Computed values

Task: estimate the PET-MAD-S 1.6+D3(BJ) (machine-learned potential) result for Ra2SrS3 in Immm.
Answer: average volume per atom 32.4 Å3/atom

Task: estimate the HSE06 result for Sn2PtSrSi in I4mm.
Answer: average volume per atom 23.3 Å3/atom

Q: What does LDA give for TaHf3O in Pm-3m?
A: The average volume per atom is 16.4 Å3/atom.

Task: estimate the LDA result for AlZnPdRh in P4mm.
Answer: average volume per atom 13.1 Å3/atom